Simulation summary

Within MS-PBEl, Fe6AlGaB (space group P-6) (NM calculation) is found to have a cell volume per atom of 10 Å^3/atom.
Within HSE06+D3, SiH3F2NOS (space group P-1) (at 0.5 GPa) is found to have a cell volume per atom of 13 Å^3/atom.